formula; space group; case; theory; remark; result
CaMnTiN₃; No. 8; -; r2SCAN meta-GGA; the magnetic order is undecided; net magnetization 0.00 μB/atom
Ni₃(PO₄)₂; No. 166; Liᵢ; r²SCAN+U; may include the filling of a band; "single-atom lithium binding energy in the host 1.08 eV; single-Li insertion potential 1.08 V"
InSn₃Sb (105); No. 74; -; r²SCAN+rVV10; -; surface energy 0.60 J m-2
Fe₃GaN₄; No. 121; -; r²SCAN, by a search for non-collinear orders; -; net magnetisation with non-collinear spins allowed 0.00 μB per formula unit
Sn2MoO4; Pbam; -; r²SCAN+rVV10; -; formation energy per atom -1.71 eV atom⁻¹
ZnNi₂ZrO₅; No. 14; -; r²SCAN+U; -; formation energy per atom -2.15 eV atom⁻¹
Ge₃Se₄; No. 2; -; r²SCAN+rVV10; -; formation energy per atom -0.26 eV atom⁻¹
NbAl₁₂; No. 204; -; r2SCAN meta-GGA; -; "density ρ 3.12 g/cm³; energy above the convex hull of competing phases 84 meV per atom; atomisation energy per atom 3.87 eV atom⁻¹; DOS at the Fermi level 0.54 per eV per atom"
La2Be2GaGe; P63mc; (10-14) surface; r2SCAN meta-GGA; -; surface energy 1.09 J m-2
YAu₃P₂; No. 8; -; r²SCAN+rVV10; -; formation energy per atom -0.58 eV atom⁻¹
BiNb₂O₇; No. 14; -; r²SCAN+rVV10; -; V/N 13.4 Å3/atom
Ni6CrO8; Fm-3m; start: HSE06; spin-polarised G₀W₀@HSE06; -; E(lowest unoccupied d) − E_CBM (G₀W₀/HSE06) 0.00 eV
Ba₄Bi₂Te; No. 122; -; r2SCAN meta-GGA; -; compression modulus 27 GPa
Ba₃FeWN₅; No. 12; -; r2SCAN meta-GGA; -; "density ρ 6.48 g/cm³; atomisation energy per atom 5.15 eV atom⁻¹"
BiHg₃Se₄I (0001); No. 186; alternative slab cut; r2SCAN meta-GGA; may be polar; surface energy 0.17 J m-2
Sr₂Th₄H₁₃ (013); No. 25; -; r2SCAN meta-GGA; -; surface energy 0.83 J m-2